Compound & Symmetry & Case & Method & Result \\
\hline
cubic InCuPt2 & Fm-3m, cubic & - & DFT (r2SCAN) & electronic DOS in a window of about ±0.2 eV centered on the Fermi energy 0.420 states/eV per atom; mean Fermi velocity ⟨vF⟩ 7.832 10⁵ m/s; isotropically averaged Drude plasma energy 7.249 eV; direction-averaged ρλ 8.404 10⁻¹⁶ Ω m² \\
orthorhombic RuW4Ta & Cmm2, orthorhombic & - & DFT (r2SCAN) & electronic DOS in a window of about ±0.2 eV centered on the Fermi energy 0.779 states/eV per atom; isotropically averaged Drude plasma energy 5.054 eV; direction-averaged ρλ 10.57 10⁻¹⁶ Ω m² \\
TaPt2SSe5 & P3m1 & -0.8% biaxial strain in the (0001) plane & r2SCAN+D3(BJ) & electronic DOS in a window of about ±0.2 eV centered on the Fermi energy 0.235 states/eV per atom; total energy per atom referenced to zero strain 1.458 meV/atom; average in-plane stress (tensile positive) -1.389 GPa \\
tetragonal GaY3 & P4/mmm, tetragonal & - & DFT (PBEsol) & electronic DOS in a window of about ±0.2 eV centered on the Fermi energy 1.096 states/eV per atom; mean Fermi velocity ⟨vF⟩ 2.569 10⁵ m/s; isotropically averaged Drude plasma energy 3.415 eV; ħω_p,ab 3.323 eV; unscreened plasma frequency along c 3.591 eV; direction-averaged ρλ 14.00 10⁻¹⁶ Ω m² \\